DFT results

Calculations on Sr2YScAg4Zn2 in C222 with PET-OMat-S (machine-learned potential) yield an E_form of -0.23 eV/atom.
Calculations on In3GaPSb3 in Pm with GGA-PBEsol yield an E_form of -0.07 eV/atom.
Calculations on FeTaO4 (iron(III) tantalate) in F222 with r2SCAN+rVV10 yield an E_form of -2.51 eV/atom.
With HSE06 hybrid DFT, we obtain for In4GaAs5 in Imm2 (remark: doubtful: it includes the strain energy of another functional's geometry) an E_form of -0.38 eV/atom.
With r2SCAN+SOC, we obtain for Ti5Ir in Cmmm an E_form of -0.38 eV/atom.
With SCAN, we obtain for Sc3NiCu2 in P4/mmm (remark: doubtful: it includes the strain energy of another functional's geometry) an E_form of -0.43 eV/atom.
Calculations on AuCu5In2 in I4/mmm with GGA-PBEsol yield an E_form of 0.00 eV/atom.
Calculations on CaPbCdO2ICl in Cm with r2SCAN+rVV10 yield an E_form of -1.84 eV/atom.